r2SCAN-D4//ωB97X-D3(BJ) predicts that the gas-phase dissociative ionization e⁻ + ZrCl3(NMe2) → ZrCl2(NMe2) + Cl⁺ + 2 e⁻ (remark: not checked against measurements) has a thermodynamic energy threshold E_thr at 0 K of 18.05 eV.
optB88-vdW//r2SCAN+rVV10 predicts that the reaction HfCp(NMe2)3 → C11H22HfN3* + H* (by C-H scission; HfCp(NMe2)3 = (cyclopentadienyl)tris(dimethylamido)hafnium) at a full inhibitor layer of pyridine (bound by pyridine → C5H4N* + ½ H2; 4.7 per nm²) on bare W(110) slab (1.48 nm² of surface per supercell) (remark: not checked against measurements) has a transition-state energy referenced to the reactants at infinite separation of 2.33 eV, an Ea from the adsorbed state of 3.20 eV and a TS energy on the inhibited surface relative to that on the uninhibited surface, each at its best site of 4.85 eV.